A metal with a share of the trapped electrons at an O vacancy (charge 0) in amorphous indium zinc oxide with an atomic In:Zn ratio of 1:2 was studied in LAK on r²SCAN geometries (remark: such values missed their lab check; a learned potential made the glass; some sites may ionize in a larger cell; some sites aren't minima in HSE06; some sites include a lasting rearrangement of the glass), where its size of the quadrupole coupling C_Q of ⁶⁷Zn (mean over 23 sites where that is Zn) equals 24.5 MHz, its size of the quadrupole coupling C_Q of ⁶⁷Zn (lowest of 23 sites where that is Zn) equals 5.9 MHz, its size of the quadrupole coupling C_Q of ⁶⁷Zn (highest of 23 sites where that is Zn) equals 55.8 MHz, its scatter (1σ) of the size of the quadrupole coupling C_Q of ⁶⁷Zn (over 23 sites where that is Zn) equals 14.4 MHz, its size of the quadrupole coupling C_Q of ⁶⁷Zn (mean over the 3 sites where it's bonded to 2 O) equals 42.2 MHz and its size of the quadrupole coupling C_Q of ⁶⁷Zn (mean over the 19 sites where it's bonded to 3 O) equals 21.2 MHz.
Within LAK on r²SCAN geometries, a metal with a share of the trapped electrons at interstitial H (charge -1; with two electrons trapped on metals) in amorphous indium gallium zinc oxide with an atomic ratio of In:Ga:Zn = 2:1:2 (remark: such values missed their lab check; a learned potential made the glass; most sites may ionize in a larger cell; most sites include a lasting rearrangement of the glass; most sites are probably less stable than at charge +1) is found to have a size of the quadrupole coupling C_Q of ⁶⁷Zn (mean over 13 sites where that is Zn) of 21.5 MHz, a size of the quadrupole coupling C_Q of ⁶⁷Zn (lowest of 13 sites where that is Zn) of 12.3 MHz, a size of the quadrupole coupling C_Q of ⁶⁷Zn (highest of 13 sites where that is Zn) of 32.4 MHz and a scatter (1σ) of the size of the quadrupole coupling C_Q of ⁶⁷Zn (over 13 sites where that is Zn) of 6.1 MHz.